DFT results

CaH4P2O8 (P-1, No. 2) by r²SCAN + SOC → valence-band spin splitting Δ_v 0.00 meV, valence-band spin-splitting coefficient α 0.00 eV Å, spin splitting of the conduction band 0.00 meV, coefficient α of the linear-in-k spin splitting in the conduction band 0.00 eV Å